First-principles data

Crystal & Space group & Case & Method & Remark & Result \\
\hline
InGa4BN6 & P3m1 & - & PBEsol & - & harmonic mean of the directional hole effective masses 0.570 m₀ \\
Ti2HfBa3O9 & Cmm2 & - & r²SCAN & doubtful & harmonic mean of the directional hole effective masses 1.235 m₀ \\
ordered Sn0.75Ge0.25O2 & Immm & - & r²SCAN & - & harmonic mean of the directional hole effective masses 1.404 m₀ \\
Ge6STe5 & P1 & under biaxial strain of +1% in the (001) plane & PW91 & - & harmonic mean of the directional hole effective masses 0.173 m₀ \\
SnGaAlCd3O8 & Cm & under biaxial strain of -2% in the (010) plane & SCAN & doubtful & harmonic mean of the directional hole effective masses 2.735 m₀ \\
Zn5S4Se & R3m & at 6 GPa & PBEsol & - & harmonic mean of the directional hole effective masses 0.395 m₀ \\
InGaO3 & C2/m & at 16 GPa & PBEsol & - & harmonic mean of the directional hole effective masses 1.777 m₀ \\
CdZn5SeTe5 & P3m1 & +0.8% biaxial strain in the (11-20) plane & PBEsol & - & harmonic mean of the directional hole effective masses 0.230 m₀; E(ε) − E(0) 1.000 meV atom⁻¹; mean in-plane normal stress in the tension-positive convention 0.719 GPa \\
HfGeSi2O8 & Imm2 & under biaxial strain of +1% in the (001) plane & AM05 & - & harmonic mean of the directional hole effective masses 1.620 m₀ \\
Ga3InTeSe3 & P3m1 & under biaxial strain of -1.6% in the (0001) plane & PBEsol+D3(BJ) & - & harmonic mean of the directional hole effective masses 0.203 m₀ \\
InB5N6 & P-62m & external pressure of 4 GPa & rev-vdW-DF2 & doubtful & harmonic mean of the directional hole effective masses 0.746 m₀ \\
PbSnTeSe & Cm & - & PBE & doubtful & harmonic mean of the directional hole effective masses 0.118 m₀ \\